Simulation summary

adsorbed H atom on CH-precovered Ir(111), CH precoverage 7.8 × 10¹⁴ cm⁻², slab cell with a surface area of 1.03 nm²
functional: rev-vdW-DF2
shortest bond from adsorbate H to surface Ir: 1.60 Å